Calculations on antimony incorporated on the tin sublattice in tetragonal SnMgCu2Te4 in I-4 with HSE06 hybrid DFT yield an ε(0/+) − E_v of 0.26 eV and an E_c − ε(0/+) of 0.45 eV.
Calculations on nickel incorporated on the copper sublattice in tetragonal In2CuPS2 in I-4m2 with HSE06 hybrid DFT yield an ε(0/+) − E_v of 0.62 eV and an E_c − ε(0/+) of 0.36 eV.
Calculations on vanadium incorporated on the aluminum sublattice in Ruddlesden-Popper Al2La2SrO7 in I4/mmm with r2SCAN with HSE06 band edges yield an ε(+/2+) − E_v of 2.17 eV, an E_c − ε(+/2+) of 2.20 eV, an ε(0/+) − E_v of 2.92 eV and an E_c − ε(0/+) of 1.45 eV.
Calculations on a vacant tungsten site in hexagonal Tb3WO9B in P63 with r2SCAN with HSE06 band edges (remark: further charges may be stable; 4f levels left out) yield an ε(3+/4+) − E_v of 0.62 eV.
With r2SCAN with HSE06 band edges, we obtain for Ni on Nb's site in InNbO4 in C2/m (remark: further charges may be stable) an ε(+/2+) − E_v of 1.13 eV, an E_c − ε(+/2+) of 3.92 eV, an ε(-/+) − E_v of 1.85 eV and an E_c − ε(-/+) of 3.20 eV.
With r2SCAN with HSE06 band edges, we obtain for the oxygen self-interstitial in monoclinic hafnium oxide an ε(+/2+) − E_v of 0.69 eV.
With HSE06 hybrid DFT, we obtain for iron incorporated on the hafnium sublattice in monoclinic HfCu2Te2Se in C2/m (remark: further charges may be stable) an ε(2-/-) − E_v of 0.28 eV and an E_c − ε(2-/-) of 0.61 eV.
With DD-RSH-CAM, we obtain for N vacancy in hexagonal antiperovskite Ba3SbN in P63/mmc (remark: further charges may be stable) an ε(2+/3+) − E_v of 0.34 eV, an E_c − ε(2+/3+) of 1.16 eV, an ε(+/2+) − E_v of 1.16 eV, an E_c − ε(+/2+) of 0.34 eV, an ε(0/+) − E_v of 1.50 eV and an E_c − ε(0/+) of 0.00 eV.
Calculations on Pt vacancy in PtSiSb in Pbca with HSE06 hybrid DFT yield an ε(-/0) − E_v of 0.33 eV and an E_c − ε(-/0) of 0.06 eV.
Calculations on tungsten incorporated on the arsenic sublattice in monoclinic AuAsO4 in C2/c with HSE06 hybrid DFT yield an ε(-/0) − E_v of 2.92 eV and an E_c − ε(-/0) of 0.80 eV.
Calculations on a vacant lanthanum site in orthorhombic LaSb3O9 in Cmcm with r2SCAN with HSE06 band edges yield an ε(3-/2-) − E_v of 1.53 eV and an E_c − ε(3-/2-) of 1.99 eV.
With DD-RSH-CAM, we obtain for niobium incorporated on the indium sublattice in zinc-blende indium arsenide in F-43m an ε(+/2+) − E_v of 0.05 eV, an E_c − ε(+/2+) of 0.42 eV, an ε(0/+) − E_v of 0.33 eV and an E_c − ε(0/+) of 0.14 eV.
Calculations on a vacant hydrogen site in laurionite-type lead hydroxyiodide with HSE06 hybrid DFT yield an ε(-/+) − E_v of 0.65 eV and an E_c − ε(-/+) of 3.04 eV.
Calculations on interstitial hydrogen in cubic RhPSe in P213 with HSE06 hybrid DFT yield an ε(-/+) − E_v of 1.19 eV and an E_c − ε(-/+) of 0.66 eV.
Calculations on aluminum incorporated on the germanium sublattice adjacent to interstitial hydrogen in hexagonal germanium dioxide with HSE06 hybrid DFT yield an ε(0/+) − E_v of 0.62 eV and an E_c − ε(0/+) of 4.93 eV.
With DD-RSH-CAM, we obtain for interstitial H in Ca3Al2As4 in C2/c an ε(-/+) − E_v of 0.53 eV and an E_c − ε(-/+) of 1.34 eV.